| Compound | Case | Functional | Cl-H bond length in the molecule [Å] | Largest displacement of an atom of the sheet [Å] | Net spin moment [μB] |
|---|---|---|---|---|---|
| one HCl molecule on an unsupported monolayer of h-BN perforated by an 16-atom pore with the four-ring pyrene geometry and 10 singly H-capped rim atoms | the relaxed defect's two sides differ, and one is called the upper, in its physisorption well on the upper side | r2SCAN+rVV10 | 1.281 | 0.50 | 0.00 |